Simulation summary

Formula & System & Functional & d_TS(C–O) of the bond formed in the reaction [Å] & d_TS(O–H) of the bond cleaved in the reaction [Å] & Lower limit on the imaginary-mode wavenumber at the TS [cm^-1] \\
\hline
m-HfO₂(1̄11) with surface hydroxyls present as bridging OH (2.3 nm⁻²) and terminal OH (2.3 nm⁻²) & reaction Mo(CO)6 → MoC6O6* (in which the surface's O-H bond parts), supercell area of 1.31 nm² & r2SCAN+rVV10 & 2.00 & 1.47 & 191 \\